First-principles data

According to HSE06, the O self-interstitial paired with Zr-site Si in baddeleyite (ZrO₂) (most stable configuration of each charge state) (remark: not checked against measurements) has an ε(0/2-) − E_v of 2.43 eV, a pressure coefficient of the energy separation from the VBM up to the (0/-2) level of -8 meV/GPa and a d[E_C − ε(0/-2)]/dP of 5 meV/GPa.
At the G0W0@r²SCAN + r²SCAN relaxation energies level, Hf-site Ge in HfZrO₄ [No. 2] (ordered phase of the alloy) (remark: the host's gap may be too narrow; the carriers probably lie mostly on the host's atoms; not converged with the cell's size; not checked against measurements) shows an ε(0/2-) − E_v of 3.93 eV.
According to rev-vdW-DF2, Bi on Ga's site in free-standing monolayer GaS (remark: such values missed their lab check) has an ε(2+/+) − E_v of -0.27 eV, an E_c − ε(2+/+) of 2.70 eV, a vacuum-referenced (+2/+1) charge transition level of -6.72 eV, an ε(+/0) − E_v of 0.23 eV, an E_c − ε(+/0) of 2.20 eV and a vacuum-referenced (+1/0) charge transition level of -6.22 eV.
According to DD-r²SCAN, Si-site P paired with C-site P in 4H-SiC (most stable configuration of each charge state) (remark: the pair may not be bound; not checked against measurements) has an ε(2+/0) − E_v of 2.61 eV, a pressure coefficient of the energy separation from the VBM up to the (+2/0) level of 5 meV/GPa and a d[E_C − ε(+2/0)]/dP of -2 meV/GPa.
At the r²SCAN+rVV10 with HSE06 band edges level, the W interstitial in alpha-SnO [No. 129] (remark: an unsure finite-size correction; a lower state may be missing; spin-orbit coupling matters here, and is left out; less sure for a partly filled d or f shell; this method missed its lab check) shows an ε(+/0) − E_v of 0.22 eV and an E_c − ε(+/0) of 0.06 eV.
At the HSE06 level, As on Mg's site in MgAl2O4 spinel [Fd-3m] (remark: the host's gap may be too narrow) shows an ε(3+/+) − E_v of 2.95 eV, an E_c − ε(3+/+) of 4.23 eV, an ε(+/0) − E_v of 4.64 eV, an E_c − ε(+/0) of 2.55 eV, an ε(0/-) − E_v of 5.58 eV and an E_c − ε(0/-) of 1.60 eV.
At the HSE06 level, Y-site C in bixbyite Y₂O₃ (Wyckoff position 24d, coordinated by 6 O at an average distance of 2.28 Å) (remark: the host's gap may be too narrow; this method missed its lab check) shows an ε(+/-) − E_v of 3.72 eV and an E_c − ε(+/-) of 1.93 eV.
At the DD-r²SCAN level, the C interstitial paired with a substitutional As dopant in diamond cubic Si (spin-polarized, total moment 1 μB at charge state 0 and 0 μB at charge state -1) (remark: it has rearranged away from the named sites) shows an ε(0/-) − E_v of 0.82 eV and an E_c − ε(0/-) of 0.33 eV.